DFT results

[r2SCAN] BiAsS3 (Pnma, orthorhombic), (001) surface, 19.5 Å film: valence band maximum below the vacuum level = 5.67 eV
[HISS] CsNiBr3 (P63/mmc, hexagonal), (11-20) surface, 7.4 Å film: valence band maximum below the vacuum level = 7.17 eV